At the DFT-r2SCAN level, monoclinic ScHf₂Zr₃N₆ in C2/m, No. 12 shows a near-Fermi-level density of states (DOS, window half-width ≈ 0.4 eV) of 0.273 states/eV per atom.
According to DFT-PBEsol, a neutral vacant Ta site (site 1 of 3) in rhombohedral Ta₇Cr in R-3m, No. 166 (32-atom supercell) has a near-Fermi-level density of states (DOS, window half-width ≈ 0.4 eV) of 1.188 states/eV per atom.
According to DFT-HSE06, B at the Ge position (site 2 of 3) in monoclinic ordered Sn₀.₄Ge₀.₆ in C2/m, No. 12 (1 in every 18 substituted) has a near-Fermi-level density of states (DOS, window half-width ≈ 0.4 eV) of 0.107 states/eV per atom.
According to PBE0, Cl at the F position (site 2 of 3) in monoclinic sodium hexafluoronickelate(III) (Na₃NiF₆) in P2₁/c, No. 14 (1 in every 24 substituted) has a calculated largest energy gap near the Fermi level of 3.710 eV, a calculated electronic gap between occupied and empty levels of 3.710 eV, a cell spin magnetic moment of 4 Bohr magnetons and a maximum site-projected spin moment of 0.883 Bohr magnetons.
According to DFT-HSE06, monoclinic Rb₂Li₄Ac₂BiSb₃ in Cm, No. 8 has a mean atomic volume of 32.4 Å^3/atom.
At the DFT-HSE06 level, the (11-20) rhombohedral AcCuF₆ surface in R-3m, No. 166 (t_film = 10.7 Å) shows an ionization potential (IP) of 10.55 eV.
At the SCAN+rVV10 level, tetragonal MgSc₂Si₂ in P4/mbm, No. 127 shows a near-Fermi-level density of states (DOS, window half-width ≈ 0.4 eV) of 0.352 states/eV per atom.
According to DFT-PBEsol, a (110)-oriented slab of PtCuAl (~8 Å thick, outermost Cu replaced by Ag) has a work function φ of 4.34 eV.
According to DFT (LDA), the (11-20) trigonal RbMoTeO₆ surface in P312, No. 149 (t_film = 5.3 Å) (remark: doubtful: the cell's symmetry or starting geometry may have kept it from a lower structure) has a near-Fermi-level density of states (DOS, window half-width ≈ 0.2 eV) of 0.043 states/eV per atom.
According to DFT (LDA), the (110) tetragonal Zr₄TiZn surface in P4/mmm, No. 123 (t_film = 6.5 Å) has a work function φ of 3.48 eV.
At the PBEsol+DMFT level, tetragonal MnRh₂Sb shows a maximum PM-phase persistent d-shell moment of 3.822 Bohr magnetons and a maximum instantaneous local moment of a d shell of 3.929 Bohr magnetons.
According to DFT-r2SCAN, the (010) surface of Tl2HfSe3 in P21/m (5.9 Å film) has an electron affinity of 3.80 eV.